{"formula": "Ca1 In7 Lu2 Ni2", "sg": "R-3m", "xc": "GGA-PBE", "unit cell dimension a [angstrom]": 5.983, "lattice parameter c [angstrom]": 26.68}
{"formula": "Ca2 Na2 O10 V3", "sg": "I4/mmm", "xc": "PBE+U", "unit cell dimension a [angstrom]": 3.797, "lattice parameter c [angstrom]": 27.42}
{"formula": "ordered Mg0.5Zn0.5O", "sg": "Cm", "xc": "GGA-PBE", "unit cell dimension a [angstrom]": 11.87, "unit-cell parameter b [angstrom]": 3.303, "lattice parameter c [angstrom]": 5.677, "crystallographic density D_x [g/cm^3]": 4.117, "average nearest-neighbor distance ⟨d_NN⟩ [angstrom]": 1.988}
{"formula": "Al2 Ga1 Pt1 Ru2", "sg": "Cmmm", "case": "at 2.5 GPa", "xc": "GGA-PBE", "unit cell dimension a [angstrom]": 4.225, "unit-cell parameter b [angstrom]": 12.64, "lattice parameter c [angstrom]": 3.094, "crystallographic density D_x [g/cm^3]": 10.47, "average nearest-neighbor distance ⟨d_NN⟩ [angstrom]": 2.580, "shortest center-to-vertex distance in the Ga coordination polyhedron [angstrom]": 2.567}
{"formula": "ordered In0.5GaAl0.5O3", "sg": "R3", "xc": "GGA-PBE", "unit cell dimension a [angstrom]": 5.123, "lattice parameter c [angstrom]": 13.77, "crystallographic density D_x [g/cm^3]": 6.004, "average nearest-neighbor distance ⟨d_NN⟩ [angstrom]": 1.951}
{"formula": "O3 Sn1 Sr1", "sg": "Imma", "case": "+1.6% uniaxial strain along [100]", "experiment": "unstrained O3 Sn1 Sr1 (perovskite, Pnma): density 6.434 g/cm³ (from unit-cell volume)", "xc": "GGA-PBE", "unit cell dimension a [angstrom]": 5.885, "unit-cell parameter b [angstrom]": 8.134, "lattice parameter c [angstrom]": 5.815, "crystallographic density D_x [g/cm^3]": 6.069, "average nearest-neighbor distance ⟨d_NN⟩ [angstrom]": 2.175, "shortest center-to-vertex distance in the O coordination polyhedron [angstrom]": 2.086}
{"formula": "As2 In6 P3 Sb1", "sg": "P-4m2", "xc": "GGA-PBEsol", "unit cell dimension a [angstrom]": 4.275, "lattice parameter c [angstrom]": 18.11, "crystallographic density D_x [g/cm^3]": 5.284, "average nearest-neighbor distance ⟨d_NN⟩ [angstrom]": 2.593, "shortest center-to-vertex distance in the P coordination polyhedron [angstrom]": 2.568, "maximum distance from P to its first-shell neighbors [angstrom]": 2.570}
{"formula": "S2 Se2 Ta1 W1", "sg": "P3m1", "case": "+0.75% biaxial strain in the (0001) plane", "xc": "r²SCAN+rVV10", "unit cell dimension a [angstrom]": 3.336, "lattice parameter c [angstrom]": 12.68, "crystallographic density D_x [g/cm^3]": 7.975, "average nearest-neighbor distance ⟨d_NN⟩ [angstrom]": 2.485, "shortest center-to-vertex distance in the W coordination polyhedron [angstrom]": 2.436, "maximum distance from W to its first-shell neighbors [angstrom]": 2.546}
{"formula": "Ho2Gd2B2C3", "sg": "Pbam", "xc": "PBE+U", "unit cell dimension a [angstrom]": 6.757, "unit-cell parameter b [angstrom]": 12.50, "lattice parameter c [angstrom]": 3.647}
{"formula": "Ba1 Pb3", "sg": "R-3m", "case": "-2% uniaxial strain along [0001]", "experiment": "unstrained Ba1 Pb3 (Mg3In type, R-3m): density 9.62 g/cm³ (single crystal, X-ray density, single-crystal X-ray diffraction); unstrained Ba1 Pb3 (hR9, R-3m): a = 7.287, c = 25.77 Å", "xc": "LDA", "unit cell dimension a [angstrom]": 7.230, "lattice parameter c [angstrom]": 24.69, "crystallographic density D_x [g/cm^3]": 10.15, "average nearest-neighbor distance ⟨d_NN⟩ [angstrom]": 3.319, "shortest center-to-vertex distance in the Ba coordination polyhedron [angstrom]": 3.518, "maximum distance from Ba to its first-shell neighbors [angstrom]": 3.627}
{"formula": "SnReS2Se2", "sg": "P3m1", "xc": "PBE+D3(BJ)", "unit cell dimension a [angstrom]": 3.490, "lattice parameter c [angstrom]": 11.90, "crystallographic density D_x [g/cm^3]": 6.974, "average nearest-neighbor distance ⟨d_NN⟩ [angstrom]": 2.545, "shortest center-to-vertex distance in the Se coordination polyhedron [angstrom]": 2.549, "maximum distance from Se to its first-shell neighbors [angstrom]": 2.703}
{"formula": "Ba2 Fe1 Hg1 S4", "sg": "P4/mmm", "xc": "GGA-PBEsol", "unit cell dimension a [angstrom]": 4.541, "lattice parameter c [angstrom]": 10.59, "crystallographic density D_x [g/cm^3]": 5.016, "average nearest-neighbor distance ⟨d_NN⟩ [angstrom]": 2.515, "shortest center-to-vertex distance in the S coordination polyhedron [angstrom]": 2.270, "maximum distance from S to its first-shell neighbors [angstrom]": 2.364}
{"formula": "Ca2 F1 Mn1 O3", "sg": "P4/nmm", "xc": "PBE+U", "unit cell dimension a [angstrom]": 3.777, "lattice parameter c [angstrom]": 12.72}
{"formula": "C1 N1 Nb1 V1", "sg": "P3m1", "xc": "GGA-PBE", "unit cell dimension a [angstrom]": 2.949, "lattice parameter c [angstrom]": 5.276, "crystallographic density D_x [g/cm^3]": 7.097, "average nearest-neighbor distance ⟨d_NN⟩ [angstrom]": 2.122}
{"formula": "Pb3Hf2TiO9", "sg": "P4/mmm", "case": "at 12 GPa", "xc": "GGA-PBE", "unit cell dimension a [angstrom]": 4.023, "lattice parameter c [angstrom]": 11.97, "crystallographic density D_x [g/cm^3]": 10.03, "average nearest-neighbor distance ⟨d_NN⟩ [angstrom]": 2.143, "shortest center-to-vertex distance in the O coordination polyhedron [angstrom]": 1.889, "maximum distance from O to its first-shell neighbors [angstrom]": 2.059}
{"formula": "Al1 As6 Ga4 In1", "sg": "Cm", "case": "+2.4% biaxial strain in the (001) plane", "xc": "GGA-PBEsol", "unit cell dimension a [angstrom]": 7.189, "unit-cell parameter b [angstrom]": 12.45, "lattice parameter c [angstrom]": 6.967, "crystallographic density D_x [g/cm^3]": 4.937, "average nearest-neighbor distance ⟨d_NN⟩ [angstrom]": 2.477, "shortest center-to-vertex distance in the Al coordination polyhedron [angstrom]": 2.453}
{"formula": "Ge3 Pd1 Pt5", "sg": "Amm2", "xc": "GGA-PBEsol", "unit cell dimension a [angstrom]": 3.448, "unit-cell parameter b [angstrom]": 11.75, "lattice parameter c [angstrom]": 6.710, "crystallographic density D_x [g/cm^3]": 15.88, "average nearest-neighbor distance ⟨d_NN⟩ [angstrom]": 2.498, "shortest center-to-vertex distance in the Ge coordination polyhedron [angstrom]": 2.443}
{"formula": "Mg3 Mn1 Te4", "sg": "P-4m2", "xc": "GGA-PBE", "unit cell dimension a [angstrom]": 4.561, "lattice parameter c [angstrom]": 12.90, "crystallographic density D_x [g/cm^3]": 3.949, "average nearest-neighbor distance ⟨d_NN⟩ [angstrom]": 2.782, "shortest center-to-vertex distance in the Mg coordination polyhedron [angstrom]": 2.812, "maximum distance from Mg to its first-shell neighbors [angstrom]": 2.818}
{"formula": "Ga1 In5 N6", "sg": "P3m1", "case": "-3% uniaxial strain along [11-20]", "xc": "r²SCAN", "unit cell dimension a [angstrom]": 3.495, "lattice parameter c [angstrom]": 17.10, "crystallographic density D_x [g/cm^3]": 6.828, "average nearest-neighbor distance ⟨d_NN⟩ [angstrom]": 2.095, "shortest center-to-vertex distance in the In coordination polyhedron [angstrom]": 2.131, "maximum distance from In to its first-shell neighbors [angstrom]": 2.183}
{"formula": "Ni1 Ru3", "sg": "Pmmm", "case": "at 7.5 GPa", "xc": "GGA-PBEsol", "unit cell dimension a [angstrom]": 2.622, "unit-cell parameter b [angstrom]": 3.677, "lattice parameter c [angstrom]": 5.145, "crystallographic density D_x [g/cm^3]": 12.12, "average nearest-neighbor distance ⟨d_NN⟩ [angstrom]": 2.532, "shortest center-to-vertex distance in the Ru coordination polyhedron [angstrom]": 2.491}
{"formula": "C5 Hf3 Nb3", "sg": "Cm", "xc": "GGA-PBE", "unit cell dimension a [angstrom]": 5.601, "unit-cell parameter b [angstrom]": 9.650, "lattice parameter c [angstrom]": 5.593, "crystallographic density D_x [g/cm^3]": 10.20, "average nearest-neighbor distance ⟨d_NN⟩ [angstrom]": 2.163, "β angle of the conventional unit cell [°]": 109.6}
{"formula": "As1 O10 P1 Sb2", "sg": "C2", "xc": "GGA-PBE", "unit cell dimension a [angstrom]": 6.871, "unit-cell parameter b [angstrom]": 8.468, "lattice parameter c [angstrom]": 7.189, "crystallographic density D_x [g/cm^3]": 4.481, "average nearest-neighbor distance ⟨d_NN⟩ [angstrom]": 1.723, "β angle of the conventional unit cell [°]": 115.5}
{"formula": "ordered Li2MgSi0.5Sn0.5", "sg": "Cmm2", "case": "-1% uniaxial strain along [001]", "xc": "GGA-PBEsol", "unit cell dimension a [angstrom]": 9.219, "unit-cell parameter b [angstrom]": 9.224, "lattice parameter c [angstrom]": 6.490, "crystallographic density D_x [g/cm^3]": 2.686, "average nearest-neighbor distance ⟨d_NN⟩ [angstrom]": 2.708, "shortest center-to-vertex distance in the Si coordination polyhedron [angstrom]": 2.756}
{"formula": "ordered Ge0.8Si0.2", "sg": "C2/m", "xc": "GGA-PBE", "unit cell dimension a [angstrom]": 13.37, "unit-cell parameter b [angstrom]": 4.036, "lattice parameter c [angstrom]": 9.876, "crystallographic density D_x [g/cm^3]": 4.564, "average nearest-neighbor distance ⟨d_NN⟩ [angstrom]": 2.446, "β angle of the conventional unit cell [°]": 119.5}
{"formula": "B4 MgO", "case": "-0.8% uniaxial strain along [11-20]", "experiment": "unstrained MgO (periclase, Fm-3m): density 3.6 g/cm³ (specific gravity)", "xc": "GGA-PBEsol", "unit cell dimension a [angstrom]": 3.298, "lattice parameter c [angstrom]": 5.044, "crystallographic density D_x [g/cm^3]": 2.831, "average nearest-neighbor distance ⟨d_NN⟩ [angstrom]": 1.972, "shortest center-to-vertex distance in the O coordination polyhedron [angstrom]": 1.972, "maximum distance from O to its first-shell neighbors [angstrom]": 1.990}
{"formula": "Ge1 Pd6 Si2", "sg": "P-6", "case": "-1% uniaxial strain along [0001]", "xc": "r²SCAN", "unit cell dimension a [angstrom]": 6.581, "lattice parameter c [angstrom]": 3.465, "crystallographic density D_x [g/cm^3]": 9.806, "average nearest-neighbor distance ⟨d_NN⟩ [angstrom]": 2.483, "shortest center-to-vertex distance in the Pd coordination polyhedron [angstrom]": 2.437, "maximum distance from Pd to its first-shell neighbors [angstrom]": 2.970}
{"formula": "Ag1 Zn1", "sg": "P4/mmm", "case": "started as P4/mmm", "xc": "GGA-PBEsol", "unit cell dimension a [angstrom]": 3.075, "lattice parameter c [angstrom]": 3.209, "crystallographic density D_x [g/cm^3]": 9.483, "average nearest-neighbor distance ⟨d_NN⟩ [angstrom]": 2.702, "smallest separation between any silver atom and another atom [angstrom]": 2.702}
{"formula": "ordered Ga0.5Al0.5P", "sg": "P3m1", "xc": "LDA", "unit cell dimension a [angstrom]": 3.821, "lattice parameter c [angstrom]": 6.296, "crystallographic density D_x [g/cm^3]": 3.309, "average nearest-neighbor distance ⟨d_NN⟩ [angstrom]": 2.344, "shortest center-to-vertex distance in the P coordination polyhedron [angstrom]": 2.344, "maximum distance from P to its first-shell neighbors [angstrom]": 2.365}
{"formula": "Al4HfZrC5", "sg": "R3m", "case": "+0.8% biaxial strain in the (0001) plane", "xc": "GGA-PBE", "unit cell dimension a [angstrom]": 3.368, "lattice parameter c [angstrom]": 40.92, "crystallographic density D_x [g/cm^3]": 5.425, "average nearest-neighbor distance ⟨d_NN⟩ [angstrom]": 2.099, "shortest center-to-vertex distance in the Al coordination polyhedron [angstrom]": 1.948, "maximum distance from Al to its first-shell neighbors [angstrom]": 2.182}
{"formula": "Mo2 Nb1 W1", "sg": "Pm", "case": "-3% biaxial strain in the (001) plane", "xc": "GGA-PBE", "unit cell dimension a [angstrom]": 5.163, "unit-cell parameter b [angstrom]": 4.390, "lattice parameter c [angstrom]": 5.711, "crystallographic density D_x [g/cm^3]": 12.20, "average nearest-neighbor distance ⟨d_NN⟩ [angstrom]": 2.690, "shortest center-to-vertex distance in the Nb coordination polyhedron [angstrom]": 2.704}
{"formula": "Co1 Mn1 Sn2", "sg": "Fm-3m", "case": "-0.8% biaxial strain in the (111) plane", "xc": "GGA-PBEsol", "remark": "not the ground state", "unit cell dimension a [angstrom]": 6.359, "crystallographic density D_x [g/cm^3]": 9.087, "average nearest-neighbor distance ⟨d_NN⟩ [angstrom]": 2.724, "shortest center-to-vertex distance in the Mn coordination polyhedron [angstrom]": 2.727, "maximum distance from Mn to its first-shell neighbors [angstrom]": 2.831, "strain component in the direction normal to (111) [%]": 3.849}
{"formula": "NaLi2S3", "sg": "Amm2", "xc": "GGA-PBEsol", "unit cell dimension a [angstrom]": 5.026, "unit-cell parameter b [angstrom]": 12.35, "lattice parameter c [angstrom]": 7.125, "crystallographic density D_x [g/cm^3]": 1.998, "average nearest-neighbor distance ⟨d_NN⟩ [angstrom]": 2.394}